{"compound": "the reaction CH3C(CH2)(CH3)NH2* → CH3C(CH)(CH3)NH2* + H* on Ru(0001)", "method": "harmonic transition-state theory on RPBE//rev-vdW-DF2", "log10 of the forward rate constant in s⁻¹ (200 °C)": 10.0, "log10 of the forward rate constant in s⁻¹ (300 °C)": 10.6, "log10 of the forward rate constant in s⁻¹ (400 °C)": 11.0, "log10 of the backward rate constant in s⁻¹ (300 °C, per site at unit coverages)": 7.2}
{"compound": "pristine iridium (111) substrate", "system": "C atom (bonded to 3 H and N; one of 10 alike) of intact adsorbed Ta(NMe2)5, areal coverage of 0.98 per square nanometer", "method": "r²SCAN ΔSCF on r²SCAN+rVV10 geometries", "remark": "its lab check passed, but had no case like this; partly dissociated, with a bond stretched by over 18%; the hole is probably overscreened in this small cell; a charge-transfer final state, so the main line may lie higher", "core-level C 1s binding energy (from the Fermi level, calibrated to one measured line) [eV]": 285.62}
{"compound": "Si(100)-(2×1) with one Cl on each dimer atom and adsorbed NH3", "system": "undissociated, 0.85 molecules/nm²", "method": "r²SCAN+rVV10", "deformation energy of the surface [eV]": 0.48, "deformation energy of the adsorbate [eV]": 0.00, "interaction energy of the deformed adsorbate and surface [eV]": -0.73, "nonlocal dispersion term of the adsorption energy [eV]": -0.20, "zero-point energy change on adsorption [eV]": 0.13, "highest harmonic wavenumber of the adsorbate [cm-1]": 3499}
{"compound": "heavily tin-doped silicon (Fd-3m, 3.12% of sites substituted, 1.5×10²¹ cm⁻³)", "system": "periodic arrangement of neutral dopant atoms, cell size and shape as in the undoped r2SCAN bulk", "method": "r²SCAN", "remark": "not checked against measurements", "calculated change in the band gap from the dopants' lattice strain alone [eV]": 0.032}
{"compound": "a-InGaZnO4 at a low density of 5.24 g/cm³", "system": "O atom (neighbours Ga at 1.79 Å (which has 4 O), Ga at 1.79 Å (4 O); 2.98 Å from the defect) at an O vacancy (charge +2; the missing O was bonded to 2 In and 2 Zn; nearest metals Zn at 2.3 Å, Zn at 3.1 Å, In at 3.1 Å and In at 3.2 Å)", "method": "HSE06 ΔSCF on r²SCAN geometries", "remark": "not checked against measurements; a learned potential made the glass; without the cell's charged background, about 0.2 eV higher per unit of positive charge", "core-level O 1s binding-energy shift (relative to its element's mean in the defect-free film) [eV]": -0.55}
{"compound": "a Si vacancy near the interface of HfO2/SiO2 on Si0.75Ge0.25(001) strained to Si", "system": "7.3 Å into the Si0.75Ge0.25 from interface 1, the upper (001) face of Si0.75Ge0.25 against SiO2, at a site bonded to 2 Ge + 2 Si", "method": "TASK", "remark": "one site in one model; shallow levels aren't counted; a charge may be bound only by the small cell", "stable charge across the gap of Si0.75Ge0.25 [e]": -4}
{"compound": "reaction H2O* + O* → 2 OH* on N-terminated ε-TaN(10-11)", "method": "rev-vdW-DF2", "O-H distance in the transition state (breaking bond) [Å]": 1.26, "H-O distance in the transition state (forming bond) [Å]": 1.24, "magnitude of the transition state's imaginary frequency (rigid slab) [cm-1]": 1127, "net Bader charge on the adsorbate in the transition state [e]": -1.24, "zero-point correction to the forward barrier [eV]": -0.13}
{"compound": "parallel bilayer of HfS2 on ZrS2 in AbC CaB stacking", "system": "bottom-up stacking notation, uppercase anions, strained into a commensurate 1×1 cell", "method": "rev-vdW-DF2", "remark": "not checked against measurements; sensitive to the choice of valence shells", "energy relative to AbC AbC stacking [meV per unit cell]": 75.29, "interlayer spacing between the facing atomic planes [Å]": 3.470}
{"compound": "the gas-phase dissociation Ir(CO)(PF3) → Ir(PF3) + CO", "method": "CCSD(T)//ωB97X-D3(BJ)", "remark": "not checked against measurements", "bond dissociation energy at 0 K [eV]": 1.86}
{"compound": "beta-gallium sesquioxide", "space_group": "#12", "system": "F_{O}-Va_{O}, ground-state configuration in each charge state", "method": "DD-r²SCAN", "remark": "the pair may not be bound; not checked against measurements", "lowest principal value of the elastic dipole (positive if it expands the crystal) (charge +3, Fermi level at the valence band top) [eV]": 0.5, "middle principal value of the elastic dipole (positive if it expands the crystal) (charge +3, Fermi level at the valence band top) [eV]": 4.4, "highest principal value of the elastic dipole (positive if it expands the crystal) (charge +3, Fermi level at the valence band top) [eV]": 13.8}
{"compound": "CHCHCHCH(ads) → CHCHCHC(ads) + H(ads) on Si-terminated tetragonal MoSi2(112)", "method": "harmonic transition-state theory on optB88-vdW//rev-vdW-DF2", "remark": "the same calculation in rev-vdW-DF2 missed its lab check on barriers", "log10 of the forward rate constant in s⁻¹ (200 °C)": 5.4, "log10 of the forward rate constant in s⁻¹ (300 °C)": 6.8, "log10 of the forward rate constant in s⁻¹ (400 °C)": 7.8, "log10 of the backward rate constant in s⁻¹ (300 °C, per site at unit coverages)": 2.9}
{"compound": "interstitial H near the interface of Al2O3 on 4H-SiC(0001)", "system": "3.7 Å into the amorphous Al2O3 from interface 1, the Si face, (0001), of 4H-SiC against Al2O3, bonded to 1 O at charge +1, bonded to 2 Al at charge -1", "method": "HISS", "remark": "one site in one model; its depth differs with its charge; the same calculation in HSE06 missed its lab check", "effective correlation energy U (charge 0) [eV]": -3.69}
{"compound": "Al(N(CH3)2) adsorbed on Al-terminated Al3Ti(110)", "method": "r²SCAN+rVV10//rev-vdW-DF2", "remark": "the same calculation in rev-vdW-DF2 missed its lab check", "formation energy (against Al(s), CH4(g), NH3(g) and H2(g)) [eV]": 1.19}
{"compound": "Si2N2O", "space_group": "Cmc21", "system": "vacancy of O next to interstitial H, charge -1, C1 symmetry, local vibrational mode: the highest of 2, mainly a stretch of Si-H", "method": "HSE06 at r²SCAN's lattice", "harmonic wavenumber [cm-1]": 1875}
{"compound": "reaction InH2(NiPr2)(g) → InH2(g) + NiPr2(g)", "method": "PBE0-D3(BJ)//ωB97X-D3(BJ)", "remark": "not checked against measurements", "bond dissociation energy at 0 K [eV]": 2.53}
{"compound": "free-standing (101)-oriented anatase TiO2 film (I41/amd, 5 cation layers thick)", "system": "before adsorption", "method": "HSE06 on r²SCAN+rVV10 geometries", "remark": "not checked against measurements; these methods wrongly put other TiO2 phases below rutile", "energy relative to the bulk rutile (P42/mnm) phase [meV per cation]": 52.5, "energy of the crystal that it was cut from relative to the bulk rutile (P42/mnm) phase [meV per cation]": -91.7}
{"compound": "the gas-phase dissociation IrH(chd)⁻ → Ir(chd)⁻ + H", "system": "chd: 1,3-cyclohexadiene", "method": "ωB97M-V//ωB97X-D3(BJ)", "remark": "not checked against measurements", "dissociation energy at 0 K [eV]": 3.73}
{"compound": "V_O + H near the interface of a-SiO2 on a-InGaZnO4 (model 2)", "system": "a-SiO2 side of interface 2, d = 1.8 Å", "method": "r²SCAN", "remark": "one site in one model; shallow levels aren't counted; the passivant doesn't stay bonded at the defect; includes a wider rearrangement of the stack; its depth differs with its charge", "stable charge with the Fermi level at the VBM of amorphous InGaZnO4 [e]": 3, "stable charge with the Fermi level at the CBM of amorphous InGaZnO4 [e]": 1}
{"compound": "rutile TiO2 with 1 Ca for Ti and 1 O vacancy in 12 formula units", "system": "lowest arrangement found, stress-free, space group P1, the ideal rutile cell's axes a ≤ b", "method": "GGA-PBEsol", "remark": "not checked against measurements; the rutile cell is partly reconstructed; the rutile cell can't hold a distortion that may lower it; functionals disagree on whether it's polar; undoped rutile TiO2 comes out much too soft; includes local shifts around the defects", "mean polar displacement of Ti along a [Å]": 0.008, "mean polar displacement of Ti along b [Å]": 0.001, "mean polar displacement of Ti along c [Å]": 0.087}
{"compound": "SiO2 (amorphous, 4.1 surface OH per nm²)", "system": "O atom (in C3H6O; bonded to C, and to Si of the surface; accepting an H bond from O) of reacted acetone (inserted into a surface Si-O bond), areal coverage of 0.69 per square nanometer", "method": "HSE06 ΔSCF on r²SCAN+rVV10 geometries", "remark": "its lab check passed, but had no case like this; one small patch, and a learned potential made the glass; the surface is metastable, as it has a lower form; other products may be lower", "core-level O 1s binding energy (from the vacuum level of the adsorbate-free surface, calibrated to one measured line) [eV]": 538.42, "core-level O 1s binding-energy shift (relative to the substrate's own line) [eV]": 0.25}
{"compound": "gaseous tricarbonyl(2,3-dimethylbutadiene)ruthenium (Ru(dmbd)(CO)3)", "system": "C atom (bonded to 2 H, C and Ru; one of 2 alike), isolated molecule", "method": "r²SCAN on r²SCAN+rVV10 geometries", "Bader charge of C (ground state) [e]": -0.20, "Bader charge of C (with the core hole, counting its charge) [e]": -1.19}
{"compound": "BHCl2* → BCl2* + H* on Mo(110)", "method": "optB88-vdW//rev-vdW-DF2", "remark": "not checked against measurements", "reaction energy (each species adsorbed separately) [eV]": 0.11}
{"compound": "amorphous Si3N4 with 4.3 NH2 and 4.3 NH per nm²", "system": "bis(ethylcyclopentadienyl)ruthenium adsorbed on a full inhibitor layer of acetylacetone (enol) (bound by Hacac + NH2* → C5H7O2* + NH3; 3.4 per nm²), less one molecule per cell,, 1.16 nm² cell", "method": "transition-state theory on r²SCAN+rVV10", "remark": "not checked against measurements; one patch of a glass that a learned potential made; the slab has a lower form; with estimated vibrations", "Arrhenius activation energy of molecular desorption (250 °C) [eV]": 0.73, "log10 of the prefactor of molecular desorption in s⁻¹ (250 °C)": 18.2, "log10 of the rate constant of molecular desorption in s⁻¹ (150 °C)": 9.5, "log10 of the rate constant of molecular desorption in s⁻¹ (250 °C)": 11.2, "log10 of the rate constant of molecular desorption in s⁻¹ (350 °C)": 12.3}
{"compound": "polar orthorhombic (Pca21) HfO2", "system": "(011) film, +1% biaxial strain, homogeneous switching via the tetragonal phase", "method": "LDA", "remark": "not checked against measurements; the tetragonal structure is no minimum here, so the path may pass by others", "switching barrier [meV per formula unit]": 86.0, "spontaneous polarization (half the charge switched along c) [μC/cm²]": 54.7}